Computed values

crystal, symmetry, system, theory, remark, result
monoclinic In₃P₂As, "C2, No. 5", "(100) surface plane, 6.3 Å thick layer", evGW0@r2SCAN, -, calculated band gap Eg 1.82 eV
Au5Sn, R32, "Fe substituting for Sn, 1 in 4", DFT (PBEsol), doubtful, energy of substitution 1.20 eV
monoclinic calcium pyroniobate, "C2/m, No. 12", "Bi at the Ca position (BiCa), 1/6 substitution", DD-r2SCANH, doubtful: the result may have an error that comes from the set-up or the analysis, largest atomic spin magnetic moment 0.210 μB
chalcopyrite copper gallium disulfide, -, "Ge at the S position (GeS), 1/16 substitution", DFT-LDA, -, total spin magnetic moment of the cell 0.000 μB; largest atomic spin magnetic moment 0.000 μB